Calculated properties

Within r2SCAN-D4/SMD//B3LYP-D4, aqueous Si-O scission with F⁻ as the etching species (Si(OSiH3)(OH)2-OSiH3 cluster for SiO2) (explicit solvation by 2 further H2O, 1 mol dm⁻³ etchant, by an associative mechanism) (remark: this method missed its lab check) is found to have a Gibbs free energy of association of the separated reactants into the reactant complex at 25 °C of -3.9 kJ mol⁻¹, a Gibbs free energy of the first transition state (Si-F bond formation) relative to the separated reactants at 25 °C of 13.6 kJ mol⁻¹, a ΔG(INT) vs. separated reactants (adduct, 25 °C) of 7.2 kJ mol⁻¹, a ΔG‡(TS2) with respect to the separated reactants for Si–O bond scission at 25 °C of 40.3 kJ mol⁻¹ and a ΔGPC relative to isolated reactants (T = 25 °C) of 9.7 kJ mol⁻¹.
Within DLPNO-CCSD(T)/CBS//B3LYP-D4 plus ωB97M-V/SMD solvation, the oxidation of the Ge–Si bond in the SiGe cluster model GeH2(OH)-SiH3 by ClO⁻ in water (stepwise oxidation mechanism, 3 additional explicit waters, etchant concentration 1 mol/L) (remark: this method missed its lab check) is found to have a Gibbs free energy of association of the separated reactants into the reactant complex at 25 °C of 24.9 kJ mol⁻¹, a ΔG(INT) vs. separated reactants (adduct, 25 °C) of 41.7 kJ mol⁻¹, a ΔG(TS2) relative to separated reactants at 25 °C, Si–O forms, Ge–Si breaks and O–Cl breaks of 51.9 kJ mol⁻¹ and a ΔGPC relative to isolated reactants (T = 25 °C) of -411.5 kJ mol⁻¹.
Within ωB97M-V/C-PCM//B3LYP-D4, aqueous Y-O scission with H2O2 as the etching species (no O-O cleavage, Y(OH)F(H2O)-OY(OH)2(H2O) cluster for Y2O3) (1 M etchant, 3 more waters treated explicitly, bond from the metal to the incoming group forms first) (remark: this method missed its lab check; includes the metal's uptake of water; the metal may hold too few waters; forms with a further bridge, which can be much lower, were left out) is found to have a Gibbs free energy of association of the separated reactants into the reactant complex at 25 °C of -133.2 kJ mol⁻¹, a ΔG at 25 °C from the separated reactants to the first transition state (Y–O bond formation with hydrogen transfer) of -115.2 kJ mol⁻¹, a Gibbs free energy change from the separated reactants to the bond-intact intermediate bearing a new non-water ligand on the metal center at 25 °C of -163.2 kJ mol⁻¹, a ΔG‡(TS2) with respect to the separated reactants for Y–O bond scission at 25 °C of -105.7 kJ mol⁻¹ and a ΔGPC relative to isolated reactants (T = 25 °C) of -121.0 kJ mol⁻¹.
the aqueous oxidation of the Si-Si bond of SiH(OH)-Si on an edge of a ten-atom cage cut from silicon and capped with H, as on a (100) face (a cluster model of silicon) by peracetic acid with HF (3 further explicit waters, etchant at 1 mol/L, its parts already together, multistep oxidation) was studied in ωB97M-V/C-PCM//B3LYP-D4 (remark: this method missed its lab check), where its Gibbs free energy of association of the separated reactants into the reactant complex at 25 °C equals 29.6 kJ mol⁻¹, its ΔG at 25 °C from the separated reactants to the first transition state (Si–O bond formation with hydrogen transfer) equals 81.9 kJ mol⁻¹, its ΔG(INT) vs. separated reactants (adduct, 25 °C) equals 75.3 kJ mol⁻¹, its ΔG(isolated reactants → TS2) at 25 °C (Si-O forms while Si-Si and O-O break in TS2) equals 86.2 kJ mol⁻¹ and its ΔGPC relative to isolated reactants (T = 25 °C) equals -478.2 kJ mol⁻¹.
Within PBE0-D3(BJ)/SMD//B3LYP-D4, the aqueous cleavage of the Si-O bond of Si(CH2CH2CF3)(CH3)2-OSiH3 (a cluster model of a silylated oxide or low-k film) by water (pure water, 3 explicit water molecules added, via the associative pathway) (remark: this method missed its lab check) is found to have a Gibbs free energy of association of the separated reactants into the reactant complex at 25 °C of 22.3 kJ mol⁻¹, a Gibbs free energy of the first transition state (Si-O bond formation) relative to the separated reactants at 25 °C of 149.7 kJ mol⁻¹, a ΔG(INT) vs. separated reactants (adduct, 25 °C) of 142.2 kJ mol⁻¹, a free energy of the second transition state (Si–O bond breaking and hydrogen transfer) with respect to the isolated reactants at 25 °C of 145.2 kJ mol⁻¹ and a ΔGPC relative to isolated reactants (T = 25 °C) of 27.1 kJ mol⁻¹.
the reaction of HF with Ge(SiH3)(OH)2–SiH3 (model compound for SiGe) that cleaves the Ge–Si linkage in aqueous solution (explicit solvation by 4 extra waters, 1 molar etchant, direct channel, not via an adduct) was studied in ωB97M-V/C-PCM//B3LYP-D4 (remark: this method missed its lab check), where its Gibbs free energy of association of the separated reactants into the reactant complex at 25 °C equals 19.4 kJ mol⁻¹, its Gibbs free energy of the first transition state (Ge-F bond formation and Ge-Si bond cleavage) relative to the separated reactants at 25 °C equals 155.0 kJ mol⁻¹, its relative Gibbs energy ΔG of the intermediate (bond cleaved, incoming group bound to the central atom, 25 °C, separated reactants as zero) equals 153.4 kJ mol⁻¹, its ΔG(TS2, 2 H transfers) vs. separated reactants at 25 °C equals 151.5 kJ mol⁻¹ and its ΔGPC relative to isolated reactants (T = 25 °C) equals -22.3 kJ mol⁻¹.
aqueous-phase splitting of the Ga(OH)2(H2O)-OZn(OH)(H2O)2 cluster at its Ga-O linkage by HF (model for IGZO, ITO and other In, Ga, Zn or Sn oxides) (1 M etchant, 3 more waters treated explicitly, bond from the metal to the incoming group forms first) was studied in ωB97M-V/C-PCM//B3LYP-D4 (remark: this method missed its lab check; includes the metal's uptake of water; the metal may hold too few waters; forms with a further bridge, which can be much lower, were left out), where its Gibbs free energy of association of the separated reactants into the reactant complex at 25 °C equals -48.2 kJ mol⁻¹, its Gibbs free energy of the first transition state (Ga-F bond formation) relative to the separated reactants at 25 °C equals -20.7 kJ mol⁻¹, its Gibbs free energy change from the separated reactants to the bond-intact intermediate bearing a new non-water ligand on the metal center at 25 °C equals -36.5 kJ mol⁻¹ and its ΔG‡(TS2) with respect to the separated reactants for Ga–O bond scission at 25 °C equals -13.6 kJ mol⁻¹.
Within r2SCAN-D4/SMD//B3LYP-D4, HO2⁻ oxidation of the Si-Si bond in SiH3-SiH3, a cluster model of silicon, in water (non-concerted oxidation, 1 mol dm⁻³ etchant, no further explicit water molecules) (remark: this method missed its lab check; with so few waters the separated reactants lie too high, so the etchant seems too reactive) is found to have a Gibbs free energy of association of the separated reactants into the reactant complex at 25 °C of 21.8 kJ mol⁻¹, a Gibbs free energy of the first transition state (Si-O bond formation) relative to the separated reactants at 25 °C of 28.4 kJ mol⁻¹, a G_rel of the first intermediate (uncleaved bond) at 25 °C, referenced to the free reactants of -18.4 kJ mol⁻¹, a free energy of the second transition state with respect to the isolated reactants, Si–O bond making and Si–O bond breaking, 25 °C of 15.9 kJ mol⁻¹, a second-intermediate free energy referenced to the free reactants (adduct, 25 °C) of -18.9 kJ mol⁻¹ and a Gibbs energy of the third transition state relative to the separated reactants (Si-O forms, Si-Si breaks and O-O breaks, 25 °C) of -20.9 kJ/mol.